Simulation summary

## O₁₄Si₄SrTa₂ in Cm, monoclinic
at 0 K, r2SCAN results
largest clamped electro-optic coefficient: 50.64 pm/V
clamped Pockels figure of merit n³r maximised over direction: 303.2 pm/V
maximum clamped n³r/ε (ε along the applied field): 10.55 pm/V